DFT results

* monoclinic ZnYInGeN4 in C2: DFT (LDA) (remark: doubtful: it includes the strain energy of another functional's geometry) alloy formation enthalpy from the I-42m parent compounds ZnY2GeN4 and ZnIn2GeN4 -13.60 meV per atom